First-principles data

Task: estimate the r2SCAN on HSE06 geometries result for substitutional C on the B site complexed with substitutional C on the B site in zinc-blende BN (charge +1, spin 1/2, about Cs symmetry, nucleus: B with 4 N at 1.54 to 1.60 Å, 2.55 Å from the atom with the most spin, mean of 2 alike) (remark: in a test radical the isotropic part was over 25% off the all-electron value).
Answer: ¹¹B Fermi contact term A_iso 6.27 MHz and ¹¹B anisotropic hyperfine constant b (A∥ = a + 2b) 1.23 MHz